We ran HSE06 on Ga vacancy near the pseudomorphic Al<sub>0.25</sub>Ga<sub>0.75</sub>N/GaN(0001) interface (6.1 Å into the Al0.25Ga0.75N from interface 2, the N face, (000-1), of GaN against Al0.25Ga0.75N, at a site bonded to 4 N) (remark: one site in one model; this method missed its lab check) and found that its 14N isotropic hyperfine interaction at the main spin-bearing atom, charge state 0 is 11.6 MHz.